DFT results

We ran MACE-MPA-0 (machine-learned potential) on FePtNi2 (space group P-6m2) (+2.4% uniaxial strain along [1-100], other dimensions held) and found that its ΔE vs. the undeformed cell is 6.395 meV/atom and its σ_uniaxial (tensile > 0) is 6.610 GPa.
We ran DFT-PBEsol on Na3LiZn2S4 (space group Imm2, #44) (ε = +2.4% along [100], all other strain components zero) and found that its ΔE vs. the undeformed cell is 2.718 meV/atom and its σ_uniaxial (tensile > 0) is 1.922 GPa.
When Cd2SeTe (space group P3m1, #156) (-0.8% isotropic strain within the (0001) plane) is calculated with PBE+D3, the ΔE vs. the undeformed cell is 0.941 meV/atom and the average in-plane stress (tensile positive) is -0.566 GPa.
When rock-salt AgCl (space group Fm-3m, #225) (-3% isotropic strain within the (111) plane) is calculated with DFT-PBE, the ΔE vs. the undeformed cell is 4.111 meV/atom and the average in-plane stress (tensile positive) is -0.952 GPa.
When Co2IrNiAs2 (space group P-62m, #189) (-1% isotropic strain within the (0001) plane) is calculated with MACE-MPA-0 (machine-learned potential), the ΔE vs. the undeformed cell is 1.996 meV/atom and the average in-plane stress (tensile positive) is -2.469 GPa.
When LiFeO2 (space group P63mc, #186) (+1.5% (0001) biaxial strain, out-of-plane dimension fixed) is calculated with MACE-MPA-0 (machine-learned potential) (remark: not the ground state), the ΔE vs. the undeformed cell is 4.968 meV/atom and the average in-plane stress (tensile positive) is 5.330 GPa.
When PtSn3P2 (space group P1, #1) (-2.4% (001) biaxial strain, out-of-plane dimension fixed) is calculated with PET-MAD-S 1.6 (machine-learned potential), the ΔE vs. the undeformed cell is 17.09 meV/atom and the average in-plane stress (tensile positive) is -5.206 GPa.
When ZrTiO4 (space group I-4m2, #119) (+1.2% uniaxial strain parallel to [110]) is calculated with DFT (LDA), the ΔE vs. the undeformed cell is 0.722 meV/atom and the σ_uniaxial (tensile > 0) is 1.631 GPa.